First-principles data

Compound & Space group & Case & Theory & Result \\
\hline
monoclinic Zr3HfO8 & C2/m, No. 12 & uniaxially strained by -1.5% along [010] & CHGNet 0.3.0 (machine-learned potential) & energy relative to the unstrained structure 2.590 meV/atom; uniaxial stress σ (positive in tension) -3.999 GPa \\
HfTi3Si4 & Pm & +1.2% biaxial strain in the (001) plane & PET-OMat-S (machine-learned potential) & energy relative to the unstrained structure 3.692 meV/atom; average in-plane normal stress (+ tensile, − compressive) 3.134 GPa \\
trigonal CoFeSi & P-3m1, No. 164 & under biaxial strain of +2.4% in the (0001) plane & PET-OMat-S (machine-learned potential) & energy relative to the unstrained structure 15.62 meV/atom; average in-plane normal stress (+ tensile, − compressive) 9.141 GPa \\
monoclinic Pd2Pt2GeSi3 & Pm, No. 6 & uniaxially strained by -0.75% along [010] & SevenNet-l3i5 (machine-learned potential) & energy relative to the unstrained structure 0.150 meV/atom; uniaxial stress σ (positive in tension) -0.399 GPa \\
orthorhombic TiZrHf2N4 & Pmm2, No. 25 & (001) biaxial strain, ε∥ = +2%, ε⊥ = 0 & PET-MAD-S 1.6 (machine-learned potential) & energy relative to the unstrained structure 14.36 meV/atom; average in-plane normal stress (+ tensile, − compressive) 9.704 GPa \\
stannite-type SnHgCu2Se4 & - & +1.5% [100]/[001] shear strain & r²SCAN & energy relative to the unstrained structure 0.505 meV/atom; σ_shear 0.443 GPa \\
tetragonal NbTaK2O6 & P4mm, No. 99 & (001) biaxial strain, ε∥ = +2%, ε⊥ = 0 & vdW-DF-C09 & energy relative to the unstrained structure 15.00 meV/atom; average in-plane normal stress (+ tensile, − compressive) 8.949 GPa \\
hexagonal barium titanate & - & uniaxially strained by -1% along [0001] & rigid-ion Morse (force field) & energy relative to the unstrained structure 1.186 meV/atom; uniaxial stress σ (positive in tension) -2.869 GPa \\
cubic Al3Rh & Pm-3m, No. 221 & uniaxially strained by +2% along [111] & PET-OMat-S (machine-learned potential) & energy relative to the unstrained structure 2.215 meV/atom; uniaxial stress σ (positive in tension) 2.342 GPa \\
monoclinic Al4GaAs5 & Cm, No. 8 & uniaxially strained by -2% along [001] & GFN1-xTB (tight binding) & energy relative to the unstrained structure 2.662 meV/atom; uniaxial stress σ (positive in tension) -1.914 GPa \\
trigonal Al4In2AsPSb4 & P3m1, No. 156 & +1.12% [1-100]/[11-20] shear strain & GGA-PBE & energy relative to the unstrained structure 0.195 meV/atom; σ_shear 0.246 GPa \\
monoclinic Ga2ScPO7 & Cm, No. 8 & +1.5% strain along the [010] axis, no transverse cell relaxation & DFT-LDA & energy relative to the unstrained structure 1.041 meV/atom; uniaxial stress σ (positive in tension) 2.460 GPa \\
sinoite (disilicon dinitride oxide) & - & under biaxial strain of -1.6% in the (001) plane & GGA-PBEsol & energy relative to the unstrained structure 6.271 meV/atom; average in-plane normal stress (+ tensile, − compressive) -4.832 GPa \\
Ir2Ni2SiGe3 & Pm & +1% biaxial strain in the (001) plane & PET-OMAD-S (machine-learned potential) & energy relative to the unstrained structure 2.131 meV/atom; average in-plane normal stress (+ tensile, − compressive) 2.394 GPa \\
orthorhombic Mo6WNb & Pmmm, No. 47 & uniaxially strained by +3.6% along [100] & MACE-MPA-0 (machine-learned potential) & energy relative to the unstrained structure 26.41 meV/atom; uniaxial stress σ (positive in tension) 14.18 GPa \\
SnBiSbTe4 & - & sheet, +3% biaxial strain in its plane & PET-OMAD-S (machine-learned potential) & energy relative to the unstrained structure 9.389 meV/atom; mean in-plane 2D stress (positive = tensile) 2.067 N/m \\
tetragonal Ga8CoY2 & P4/mmm, No. 123 & uniaxially strained by +2% along [001] & MACE-MPA-0 (machine-learned potential) & energy relative to the unstrained structure 2.338 meV/atom; uniaxial stress σ (positive in tension) 2.025 GPa \\
orthorhombic MoWS3Te & Imm2, No. 44 & under biaxial strain of -2.25% in the (010) plane & MACE-MPA-0+D3(BJ) (machine-learned potential) & energy relative to the unstrained structure 16.66 meV/atom; average in-plane normal stress (+ tensile, − compressive) -6.306 GPa \\
orthorhombic CoY2SrO5 & Immm, No. 71 & under biaxial strain of +2.4% in the (001) plane & PET-OMat-S (machine-learned potential) & energy relative to the unstrained structure 10.50 meV/atom; average in-plane normal stress (+ tensile, − compressive) 4.932 GPa \\
rock-salt RbCl & Fm-3m & -1.5% biaxial strain in the (001) plane & GGA-PBE & energy relative to the unstrained structure 2.009 meV/atom; average in-plane normal stress (+ tensile, − compressive) -0.599 GPa \\
rhombohedral ScInO3 & R32, No. 155 & +0.75% [1-100]/[0001] shear strain & GGA-PBEsol & energy relative to the unstrained structure 0.150 meV/atom; σ_shear 0.521 GPa \\
rhombohedral SnMg2GeO6 & R3, No. 146 & under biaxial strain of +1% in the (11-20) plane & GGA-PBE & energy relative to the unstrained structure 1.830 meV/atom; average in-plane normal stress (+ tensile, − compressive) 3.001 GPa \\
tetragonal Mo2WNb2 & I4/mmm, No. 139 & uniaxially strained by -1.5% along [100] & PET-OMat-S (machine-learned potential) & energy relative to the unstrained structure 3.560 meV/atom; uniaxial stress σ (positive in tension) -4.562 GPa \\
monoclinic Hf2GeSiO8 & Pm, No. 6 & +3% [001]/[010] shear strain & GGA-PBEsol & energy relative to the unstrained structure 3.720 meV/atom; σ_shear 3.777 GPa \\